Simulation summary

DD-PBE0 on HSE06 geometries gives the magnesium-hydrogen pair (Mg_Al–H_i) in θ-alumina (charge -1, spin 1/2, on the Al site with 6 O at a mean 1.93 Å, about C1 symmetry, nucleus: O with 3 Al at 1.79 to 1.95 Å and 1 Mg at 2.07 Å, 2.3 Å from the atom with the most spin) (remark: this charge is never the stable one) an isotropic ¹⁷O hyperfine coupling a of -30.8 MHz, an axial ¹⁷O hyperfine coupling b (A∥ = a + 2b) of -5.48 MHz, a quadrupole coupling eQVzz/h of ¹⁷O of 2.37 MHz and a net spin on the atom (in its Voronoi cell) of 0.031 electrons.
HSE06 gives the calcium-vacancy pair (Ca_Zr–V_O) in m-zirconia (charge -1, spin 1/2, on the O site with 3 Zr at a mean 2.09 Å, about C1 symmetry, nucleus: O with 4 Zr at 2.10 to 2.27 Å, 4.97 Å from the atom with the most spin) an isotropic ¹⁷O hyperfine coupling a of -6.65 MHz, an axial ¹⁷O hyperfine coupling b (A∥ = a + 2b) of -1.30 MHz, a quadrupole coupling eQVzz/h of ¹⁷O of -0.75 MHz, a field-gradient asymmetry η of 0.80, a net spin on the atom (in its Voronoi cell) of 0.009 electrons and a net s spin on the atom (in its PAW sphere) of 0.001 electrons.
HSE06 gives La on Hf's site next to Zr on Hf's site in monoclinic HfO2 in P21/c (charge +2, spin 3/2, about C1 symmetry, nucleus: O with 1 Zr at 2.10 Å, 2 Hf at 2.10 to 2.24 Å and 1 O at 2.31 Å, 8.02 Å from the atom with the most spin) an isotropic ¹⁷O hyperfine coupling a of -17.9 MHz, an axial ¹⁷O hyperfine coupling b (A∥ = a + 2b) of -22.7 MHz, a quadrupole coupling eQVzz/h of ¹⁷O of -6.97 MHz, a field-gradient asymmetry η of 0.23, a net spin on the atom (in its Voronoi cell) of 0.426 electrons and a net s spin on the atom (in its PAW sphere) of 0.010 electrons.
HSE06 predicts that nickel incorporated on the titanium sublattice (Ni_Ti) in anatase (titanium dioxide) (charge -2, spin 1, about D2d symmetry, nucleus: O with 2 Ti at 1.86 to 1.87 Å and 1 Ni at 2.09 Å, 2.09 Å from the atom with the most spin, mean of 2 alike) has an isotropic ¹⁷O hyperfine coupling a of -18.0 MHz, an axial ¹⁷O hyperfine coupling b (A∥ = a + 2b) of -4.48 MHz, a quadrupole coupling eQVzz/h of ¹⁷O of 1.56 MHz, a field-gradient asymmetry η of 0.16, a net spin on the atom (in its Voronoi cell) of 0.043 electrons and a net s spin on the atom (in its PAW sphere) of 0.004 electrons.
HSE06 predicts that the hafnium-nitrogen pair (Hf_Si–N_O) in α-quartz silica in P3221 (charge +1, spin 1, about C1 symmetry, nucleus: O with 1 Si at 1.61 Å and 1 Hf at 1.91 Å, 2.78 Å from the atom with the most spin) has an isotropic ¹⁷O hyperfine coupling a of -4.81 MHz, an axial ¹⁷O hyperfine coupling b (A∥ = a + 2b) of -1.86 MHz, a quadrupole coupling eQVzz/h of ¹⁷O of -2.64 MHz, a field-gradient asymmetry η of 0.23, a net spin on the atom (in its Voronoi cell) of 0.021 electrons and a net s spin on the atom (in its PAW sphere) of 0.001 electrons.
DD-PBE0 on HSE06 geometries gives S on O's site next to a vacancy of Ga in beta-Ga2O3 in C2/m (charge 0, spin 1/2, on the Ga site with 4 O at a mean 1.84 Å and the O site with 3 Ga at a mean 1.87 Å, about C1 symmetry, nucleus: O with 3 Ga at 1.83 to 1.99 Å, 3.14 Å from the atom with the most spin) (remark: a lower, rearranged state exists) an isotropic ¹⁷O hyperfine coupling a of -4.85 MHz, an axial ¹⁷O hyperfine coupling b (A∥ = a + 2b) of -3.77 MHz, a quadrupole coupling eQVzz/h of ¹⁷O of 5.21 MHz and a net spin on the atom (in its Voronoi cell) of 0.022 electrons.
HSE06 predicts that sulfur incorporated on the oxygen sublattice (S_O) in MgO (magnesium oxide) (charge +3, spin 1/2, about C1 symmetry, nucleus: O with 6 Mg at 2.08 to 2.17 Å, 3.35 Å from the atom with the most spin) (remark: this charge is never the stable one) has an isotropic ¹⁷O hyperfine coupling a of -1.44 MHz, an axial ¹⁷O hyperfine coupling b (A∥ = a + 2b) of -2.78 MHz, a net spin on the atom (in its Voronoi cell) of 0.015 electrons and a net p spin on the atom (in its PAW sphere) of 0.014 electrons.
PBEsol on HSE06 geometries predicts that silver incorporated on the germanium sublattice (Ag_Ge) in tetragonal germanium dioxide (charge -1, spin 1, about D2h symmetry, nucleus: O with 2 Ge at 1.82 Å and 1 Ag at 2.04 Å, 2.04 Å from the atom with the most spin, mean of 2 alike) has an isotropic ¹⁷O hyperfine coupling a of -56.2 MHz, an axial ¹⁷O hyperfine coupling b (A∥ = a + 2b) of -10.9 MHz, a quadrupole coupling eQVzz/h of ¹⁷O of 8.12 MHz and a net spin on the atom (in its Voronoi cell) of 0.134 electrons.